First-principles data

1. monoclinic NbLuO4 in No. 12, at 600 K: r2SCAN meta-GGA intragrain lattice thermal conductivity along a for a grain size of 100 nm 1.5 W/(m·K), intragrain lattice thermal conductivity along b for a grain size of 100 nm 4.3 W/(m·K), c-axis lattice thermal conductivity of a single 100 nm grain 1.6 W/(m·K)
2. orthorhombic Zn2HgLiF8 in No. 65: r2SCAN meta-GGA quadrupole asymmetry parameter for lithium 0.35, EFG Vzz (Hg) 15.7 ×10²¹ V/m², quadrupole asymmetry parameter for mercury 0.95
3. SrZnPu2N4 in Cmcm: r2SCAN meta-GGA magnitude of the Zn quadrupole coupling constant 10.9 MHz, highest-frequency Zn NQR line 3.11 MHz
4. cubic Au3Ce3Sb4 in No. 220: r²SCAN+rVV10 EFG Vzz (Au) -2.31 ×10²¹ V/m², quadrupole asymmetry parameter for gold 0.36, magnitude of the Au quadrupole coupling constant 30.6 MHz, highest-frequency Au NQR line 15.6 MHz
5. rhombohedral Ga2PtLi2 in No. 166: r2SCAN meta-GGA EFG Vzz (Pt) 5.95 ×10²¹ V/m², quadrupole asymmetry parameter for platinum 0.00
6. monoclinic BiIrP in No. 14: HSE06+SOC S (undoped, τ ∝ 1/DOS, 300 K) -84 uV/K
7. AuGaO2 in P63/mmc, 197Au Mössbauer spectrum: r2SCAN meta-GGA Au quadrupole splitting -1.82 mm/s, EFG Vzz (Au) -17.1 ×10²¹ V/m², quadrupole asymmetry parameter for gold 0.00
8. tetragonal Ca3BN3 in No. 123, vacancy on the boron sublattice: HSE06 hybrid DFT (0/+) thermodynamic transition level above the valence band edge 0.79 eV, (0/+) thermodynamic transition level below the conduction band edge 0.53 eV